Computed values

[r²SCAN] Mg6NiO8 (Fm-3m): aggregate compressional wave velocity VP = 9.006 km/s, transverse wave speed cT in a polycrystalline solid = 5.513 km/s, Debye temperature ΘD from the average sound velocity = 851.8 K
[MACE-MPA-0 (machine-learned potential)] Cr2CoC(100) (Pnma), 7.7 Å film: surface energy σ = 3.03 J/m²
[MS1] Y6Ga2O (Fm-3m): mean atomic volume = 24.0 Å3/atom
[PBEsol] trigonal Te (P3121), (0001) surface, 4.0 Å film: average nearest-neighbour interatomic distance = 2.588 Å, slab thickness between the outermost nuclei = 1.572 Å, separation of the closest pair of atoms = 2.588 Å
[PBEsol] Lu2AlNbO7 (Cm), neutral lutetium monovacancy (V_Lu), 33-atom cell, from the pure elements: formation energy = 13.53 eV
[PBEsol] Ag2SiSe3 (P21/c): me* = 0.13 m0
[rSCAN] TeSe2 (R-3m), two-dimensional crystal, 2 layers: electron affinity = 5.22 eV
[HSE06] Au4GeO4 (P42/n): calculated bandgap energy = 1.31 eV
[r2SCAN+rVV10] Sn3GeSi2 (I-4m2): calculated bandgap energy = 0.56 eV
[r2SCAN+rVV10] LiO3(100) (Imm2), 5.4 Å film: surface energy σ = 0.37 J/m²
[optB88-vdW] W3Mo2S5Se5 (Cm) (remark: doubtful: it includes the strain energy of another functional's geometry): enthalpy of formation = -0.78 eV per atom
[LDA] ζ-Ti4N3, nitrogen-site oxygen (O_N) (site 2 of 2), 1 in 12 (remark: doubtful: the average over energy may be far from the value at the Fermi level itself, and can even change the other way): DOS near EF (about ±0.4 eV) = 0.493 states/eV per atom